DFT results

At the B3LYP-D4/C-PCM with 12 explicit outer waters level, [Au(C₅H₇O₂)(OH)]⁻ dissolved in water (linear, singlet, ligand bound by 1 C; ligand, in any protonation state: acetylacetonate) shows an avg. d(Au–C_ligand) of 2.118 Å, an average Au–OH bond length of 2.067 Å, a hydrogen-bond number NHB (donor: solute, acceptor: outer waters) of 0.00 and a number of hydrogen bonds accepted from outer-sphere water molecules of 7.